Simulation summary

Within PBEsol (partly with r²SCAN force constants) + T-matrix and Boltzmann transport, F substituting for N in wurtzite GaN (+2 charge state, 1 × 10²⁰ defects per cm³, at 300 K within the relaxation time approximation, excluding scattering by free carriers) (remark: the same calculation in r2SCAN missed its lab check on dopants that give free carriers; the defect's scattering is probably a little low) is found to have a frequency at which the cumulative κL reaches 50% of its total of 2.0 THz and a phonon mean free path at 50% cumulative thermal conductivity of 1000 nm.
Within HSE06 (partly with r²SCAN force constants) + T-matrix and Boltzmann transport, Ni on Si's site in 3C-SiC (F-43m) (charge -1, 3 unpaired electrons, no free-carrier scattering, 1e20 defects/cm³, 300 K, relaxation-time approximation) (remark: the same calculation in r2SCAN missed its lab check on dopants that give free carriers; the defect's scattering is probably a little low; leaves out scattering by the defect's spin or reorientation; may not be converged in the phonon mesh; from a small supercell, whose images affect the defect strongly) is found to have a frequency at which the cumulative κL reaches 50% of its total of 2.8 THz and a phonon mean free path at 50% cumulative thermal conductivity of 1100 nm.
Within PBEsol (partly with r²SCAN force constants) + T-matrix and Boltzmann transport, Y on Al's site in alpha-Al2O3 (R-3c) (neutral, 1e20 defects/cm³, 300 K, relaxation-time approximation) (remark: the same calculation in r2SCAN missed its lab check) is found to have a frequency at which the cumulative κL reaches 50% of its total of 4.8 THz and a phonon mean free path at 50% cumulative thermal conductivity of 37 nm.
Mg substituting for In in ZnInGaO₄ (R3m) (ordered model, q = +1, n_def = 1×10²⁰ cm⁻³, T = 300 K, BTE-RTA without phonon-carrier scattering) was studied in PBEsol (partly with r²SCAN force constants) + T-matrix and Boltzmann transport (remark: the same calculation in r2SCAN missed its lab check on dopants that give free carriers; the defect's scattering is probably a little low; the real, disordered material conducts heat much less well), where its frequency at which the cumulative κL reaches 50% of its total equals 1.3 THz and its phonon mean free path at 50% cumulative thermal conductivity equals 210 nm.
Mg on In's site in zinc-blende InP (F-43m) (charge -1, no free-carrier scattering, 1e20 defects/cm³, 300 K, relaxation-time approximation) was studied in HSE06 (partly with r²SCAN force constants) + T-matrix and Boltzmann transport (remark: the same calculation in r2SCAN missed its lab check on dopants that give free carriers; the defect's scattering is probably a little low; the change in the bonds probably reaches beyond the atoms calculated), where its frequency at which the cumulative κL reaches 50% of its total equals 1.3 THz and its phonon mean free path at 50% cumulative thermal conductivity equals 570 nm.
Interstitial Ag in diamond cubic Si (+1 charge state, 1 × 10²⁰ defects per cm³, at 300 K within the relaxation time approximation, excluding scattering by free carriers) was studied in r²SCAN + T-matrix and Boltzmann transport (remark: this method missed its lab check on dopants that give free carriers), where its frequency at which the cumulative κL reaches 50% of its total equals 3.0 THz and its phonon mean free path at 50% cumulative thermal conductivity equals 130 nm.
A substitutional N atom in diamond-cubic Ge (-1 charge state, 1 × 10²⁰ defects per cm³, at 300 K within the relaxation time approximation, excluding scattering by free carriers) was studied in PBEsol (partly with r²SCAN force constants) + T-matrix and Boltzmann transport (remark: the same calculation in r2SCAN missed its lab check on dopants that give free carriers; from a small supercell, whose images affect the defect strongly; the host's gap nearly or wholly closes in this functional; the force constants are rough), where its frequency at which the cumulative κL reaches 50% of its total equals 1.1 THz and its phonon mean free path at 50% cumulative thermal conductivity equals 590 nm.
As substituting for B in zinc-blende BN (+2 charge state, 1 × 10²⁰ defects per cm³, at 300 K within the relaxation time approximation, excluding scattering by free carriers) was studied in PBEsol (partly with r²SCAN force constants) + T-matrix and Boltzmann transport (remark: the same calculation in r2SCAN missed its lab check on dopants that give free carriers; the defect's scattering is probably a little low; from a small supercell, whose images affect the defect strongly), where its frequency at which the cumulative κL reaches 50% of its total equals 11 THz and its phonon mean free path at 50% cumulative thermal conductivity equals 86 nm.
Within r²SCAN + T-matrix and Boltzmann transport, P substituting for Ga in zinc-blende GaAs (F-43m) (+2 charge state, 1 × 10²⁰ defects per cm³, at 300 K within the relaxation time approximation, excluding scattering by free carriers) (remark: this method missed its lab check on dopants that give free carriers; the defect's scattering is probably a little low) is found to have a frequency at which the cumulative κL reaches 50% of its total of 1.5 THz and a phonon mean free path at 50% cumulative thermal conductivity of 270 nm.
H substituting for N in beta-Si₃N₄ (N(2c) site on the C3 axis, q = +2, no phonon–carrier scattering, n_def = 1×10²⁰ cm⁻³, T = 300 K, BTE-RTA) was studied in HSE06 (partly with r²SCAN force constants) + T-matrix and Boltzmann transport (remark: the same calculation in r2SCAN missed its lab check on dopants that give free carriers; the defect's scattering is probably a little low; this method makes the pure crystal's conductivity far too high; rough, as a distortion around the defect is nearly unstable), where its frequency at which the cumulative κL reaches 50% of its total equals 3.2 THz and its phonon mean free path at 50% cumulative thermal conductivity equals 280 nm.